Formula  Theory  Remark  Result
*Al(CH3)2 + *TaI5 → *Al(CH3)2I + *TaI4 on Al-terminated Al3Ta(110)  harmonic transition-state theory on rev-vdW-DF2  this method missed its lab check on barriers; a lower minimum lies just before the saddle; further bonds break past the saddle  log10 of the forward rate constant in s⁻¹ at 200 °C, per site at unit coverages 13.0; log10 of the forward rate constant in s⁻¹ at 300 °C, per site at unit coverages 13.0; log10 of the forward rate constant in s⁻¹ at 400 °C, per site at unit coverages 12.9
CCC* → C2* + C* step on the tetragonal MoSi2(112) surface with Si termination  harmonic transition-state theory on r2SCAN+rVV10//rev-vdW-DF2  the same calculation in rev-vdW-DF2 missed its lab check on barriers; the surface itself rearranges  200 °C forward rate constant, log10(k/s⁻¹) -7.7; 300 °C forward rate constant, log10(k/s⁻¹) -4.1; 400 °C forward rate constant, log10(k/s⁻¹) -1.6; log10 of the reverse rate constant in s⁻¹ at 300 °C, per site at unit coverages 7.1